Computed values

compound	space group	method	calculated band-gap energy [eV]	experimental value
Ag₂ZnI₄	I4̄	r²SCAN	2.5	-
CsBa2Bi2O7	I4/mmm	GGA-PBEsol	0.0	-
Te8S	C2	HSE	0.8	-
zinc-blende GeSi	-	r²SCAN+rVV10	0.7	Si0.5Ge0.5 (alloy, amorphous): optical gap = 1.45 eV (film, hydrogenated a-Si,Ge:H, about 50 at.% Ge, glow discharge, Tauc plot)
AgPa₃N₄S₂	I4̄m2	HSE	1.8	-
BeTe	P42/mnm	DD-r²SCANH with spin-orbit coupling	2.7	BeTe (zinc blende, F-43m): band gap = 2.8 eV (300 K, indirect, optical reflection)
NaGeB₆	Cmcm	r²SCAN	2.5	-
Mg₄P₆N₁₂Te	P6₃mc	HSE	4.9	-
Tl₄(TeO₃)₃	P3₁	r²SCAN	2.6	-
Tl₂TiSi₃O₉	P6₃/m	HSE	4.4	-
SrThTa₂O₈	C2	HSE	5.8	-
FeRuP₈	P1̄	HSE	1.4	-
Rb₄Bi₃SbF₁₆	P1	DD-r²SCANH with spin-orbit coupling	6.9	-
2H-AgGaO₂	P6₃/mmc	HSE	2.1	AgGaO2 (β, cristobalite type): band gap = 2.18 eV
orthorhombic ZnSiN₂	Pna2₁	r²SCAN	3.9	-
NaBe₆Al₄SbO₁₅	R3m	HSE	6.0	-